Q: What does r2SCAN+D3(BJ)-ATM give for C<sub>13</sub>H<sub>10</sub>N<sub>4</sub>O<sub>5</sub> [C2] (at 2 gigapascals)?
A: The reciprocal of the direction-averaged inverse hole effective mass is 2.643 mₑ.